First-principles data

Within r²SCAN, orthorhombic CuPdLa2Ge4 (Amm2, orthorhombic) is found to have a states at the Fermi level per eV per atom of its element (La 5d) of 0.39, a states at the Fermi level per eV per atom of its element (La 4f) of 0.083, a states at the Fermi level per eV per atom of its element (Pd 4d) of 0.24, a states at the Fermi level per eV per atom of its element (Cu 3d) of 0.12, a states at the Fermi level per eV per atom of its element (Ge 4s) of 0.051 and a states at the Fermi level per eV per atom of its element (Ge 4p) of 0.26. orthorhombic Fe5TbP3 (Pnma, orthorhombic) was studied in r²SCAN, where its states at the Fermi level per eV per atom of its element (Tb 5d) equals 0.29, its states at the Fermi level per eV per atom of its element (Fe 3d) equals 0.63 and its states at the Fermi level per eV per atom of its element (P 3p) equals 0.15. cubic IrNiHfMg (F-43m, cubic) was studied in r²SCAN, where its states at the Fermi level per eV per atom of its element (Hf 5d) equals 0.51, its states at the Fermi level per eV per atom of its element (Ni 3d) equals 0.65 and its states at the Fermi level per eV per atom of its element (Ir 5d) equals 0.34. orthorhombic Ni6Zr5Mg (Immm, orthorhombic) was studied in r²SCAN, where its states at the Fermi level per eV per atom of its element (Zr 4d) equals 0.94 and its states at the Fermi level per eV per atom of its element (Ni 3d) equals 0.51. Ti2FeP (P21/m) was studied in r²SCAN, where its states at the Fermi level per eV per atom of its element (Ti 3d) equals 0.66, its states at the Fermi level per eV per atom of its element (Fe 3d) equals 0.55 and its states at the Fermi level per eV per atom of its element (P 3p) equals 0.13. Within r²SCAN, rhombohedral Zn17MnHf (R3m, rhombohedral) is found to have a states at the Fermi level per eV per atom of its element (Hf 5d) of 0.76, a states at the Fermi level per eV per atom of its element (Mn 3d) of 0.45 and a states at the Fermi level per eV per atom of its element (Zn 3d) of 0.006. Within r²SCAN, monoclinic AgPt4B (C2/c, monoclinic) is found to have a states at the Fermi level per eV per atom of its element (Pt 5d) of 0.37, a states at the Fermi level per eV per atom of its element (Ag 4d) of 0.065 and a states at the Fermi level per eV per atom of its element (B 2p) of 0.16. Within r²SCAN, tetragonal ZnPt5Ni2Y2 (P4/mbm, tetragonal) is found to have a states at the Fermi level per eV per atom of its element (Y 4d) of 0.29, a states at the Fermi level per eV per atom of its element (Ni 3d) of 0.89, a states at the Fermi level per eV per atom of its element (Pt 5d) of 0.40 and a states at the Fermi level per eV per atom of its element (Zn 3d) of 0.010. BaCa6Mg6 (Immm) was studied in r²SCAN, where its states at the Fermi level per eV per atom of its element (Ba 5d) equals 1.35 and its states at the Fermi level per eV per atom of its element (Ca 3d) equals 0.84. orthorhombic ZnMg4Sr (Pmma, orthorhombic) was studied in r²SCAN, where its states at the Fermi level per eV per atom of its element (Sr 4d) equals 0.88 and its states at the Fermi level per eV per atom of its element (Zn 3d) equals 0.004. Within r²SCAN, orthorhombic Zn2PtCaSi (Imm2, orthorhombic) is found to have a states at the Fermi level per eV per atom of its element (Ca 3d) of 0.47, a states at the Fermi level per eV per atom of its element (Pt 5d) of 0.33, a states at the Fermi level per eV per atom of its element (Zn 3d) of 0.014 and a states at the Fermi level per eV per atom of its element (Si 3p) of 0.53. Within r²SCAN, YVFe11 (Imm2) is found to have a states at the Fermi level per eV per atom of its element (Y 4d) of 0.26, a states at the Fermi level per eV per atom of its element (V 3d) of 0.40 and a states at the Fermi level per eV per atom of its element (Fe 3d) of 0.34. Within r²SCAN, tetragonal CuPd4La2Si3 (P-4m2, tetragonal) is found to have a states at the Fermi level per eV per atom of its element (La 5d) of 0.68, a states at the Fermi level per eV per atom of its element (La 4f) of 0.079, a states at the Fermi level per eV per atom of its element (Pd 4d) of 0.26, a states at the Fermi level per eV per atom of its element (Cu 3d) of 0.14 and a states at the Fermi level per eV per atom of its element (Si 3p) of 0.53. rhombohedral In3MgCa4 (R-3m, rhombohedral) was studied in r²SCAN, where its states at the Fermi level per eV per atom of its element (Ca 3d) equals 0.35, its states at the Fermi level per eV per atom of its element (In 5s) equals 0.028 and its states at the Fermi level per eV per atom of its element (In 5p) equals 0.52. cubic Bi3Sr4 (I-43d, cubic) was studied in r²SCAN+rVV10, where its states at the Fermi level per eV per atom of its element (Sr 4d) equals 0.35, its states at the Fermi level per eV per atom of its element (Bi 6s) equals 0.006 and its states at the Fermi level per eV per atom of its element (Bi 6p) equals 1.36. Within r²SCAN, hexagonal U5Ge4 (P63/mcm, hexagonal) is found to have a states at the Fermi level per eV per atom of its element (U 6d) of 0.19, a states at the Fermi level per eV per atom of its element (U 5f) of 1.17, a states at the Fermi level per eV per atom of its element (Ge 4s) of 0.007 and a states at the Fermi level per eV per atom of its element (Ge 4p) of 0.15. Within r²SCAN, monoclinic RuNb2Si2 (C2/m, monoclinic) is found to have a states at the Fermi level per eV per atom of its element (Nb 4d) of 0.59, a states at the Fermi level per eV per atom of its element (Ru 4d) of 0.48 and a states at the Fermi level per eV per atom of its element (Si 3p) of 0.086. Within r²SCAN, Y4Ru2Rh (R-3m) is found to have a states at the Fermi level per eV per atom of its element (Y 4d) of 0.50, a states at the Fermi level per eV per atom of its element (Ru 4d) of 0.45 and a states at the Fermi level per eV per atom of its element (Rh 4d) of 0.39. Within r²SCAN, hexagonal InAg5Mg3 (P63/mcm, hexagonal) is found to have a states at the Fermi level per eV per atom of its element (Ag 4d) of 0.026, a states at the Fermi level per eV per atom of its element (In 5s) of 0.087 and a states at the Fermi level per eV per atom of its element (In 5p) of 0.43. Within r²SCAN, monoclinic Pd3BaAs2 (C2/m, monoclinic) is found to have a states at the Fermi level per eV per atom of its element (Ba 5d) of 0.40, a states at the Fermi level per eV per atom of its element (Pd 4d) of 0.40, a states at the Fermi level per eV per atom of its element (As 4s) of 0.036 and a states at the Fermi level per eV per atom of its element (As 4p) of 0.55. Within r²SCAN, rhombohedral Hf4CaS8 (R-3m, rhombohedral) is found to have a states at the Fermi level per eV per atom of its element (Ca 3d) of 0.16, a states at the Fermi level per eV per atom of its element (Hf 5d) of 0.73 and a states at the Fermi level per eV per atom of its element (S 3p) of 0.088. Within r²SCAN, orthorhombic AlMgY (Imma, orthorhombic) is found to have a states at the Fermi level per eV per atom of its element (Y 4d) of 1.14 and a states at the Fermi level per eV per atom of its element (Al 3p) of 0.38. orthorhombic Sn2RhSr (Cmcm, orthorhombic) was studied in r²SCAN, where its states at the Fermi level per eV per atom of its element (Sr 4d) equals 0.32, its states at the Fermi level per eV per atom of its element (Rh 4d) equals 0.49, its states at the Fermi level per eV per atom of its element (Sn 5s) equals 0.065 and its states at the Fermi level per eV per atom of its element (Sn 5p) equals 0.34. tetragonal Al2ScGe (I4/mmm, tetragonal) was studied in r²SCAN, where its states at the Fermi level per eV per atom of its element (Sc 3d) equals 0.45, its states at the Fermi level per eV per atom of its element (Al 3p) equals 0.17, its states at the Fermi level per eV per atom of its element (Ge 4s) equals 0.019 and its states at the Fermi level per eV per atom of its element (Ge 4p) equals 0.15.